Simulation summary

Within PBEsol, Ga6PSb5 (Pmm2) is found to have an enthalpy of formation of -0.14 eV/atom.
MoPbF6 (No. 148) was studied in HSE06, where its enthalpy of formation equals -2.57 eV/atom.
CsZnAs (P63/mmc) was studied in r2SCAN, where its enthalpy of formation equals -0.56 eV/atom.
Within PBEsol, ZnCuPdCa (No. 160) is found to have an enthalpy of formation of -0.37 eV/atom.
Within vdW-DF3-opt2, HgAu2SiTe4 (No. 121) is found to have an enthalpy of formation of 0.04 eV/atom.
Within PBEsol, RbH2I (No. 59) is found to have an enthalpy of formation of -0.80 eV/atom.
Within PET-MAD-S 1.6 (machine-learned potential), ordered ZnS0.25Se0.25Te0.5 (No. 121) is found to have an enthalpy of formation of -0.73 eV/atom.
Within r2SCAN+D3(BJ), Au2AsPS8 (C2) is found to have an enthalpy of formation of -0.13 eV/atom.